Compound; System; Functional; Remark; Bader charge of the attacked W [e]; Bader charge of the leaving O [e]; Bader charge of the molecule's Cl [e]; Bader charge of the transferred H [e]
a-WO3; reaction W-O + HCl → W-Cl + H-O of one molecule with one W-O bond, at one 1.69 Å bond picked as typical, with the attacked W bonded to 5 O, and the leaving O to 1 W, at the transition state; r2SCAN+rVV10; "a learned potential made the glass; its cells are open ones, with large voids; the attacked bond doesn't fully break"; 3.00; -0.91; -0.51; 0.49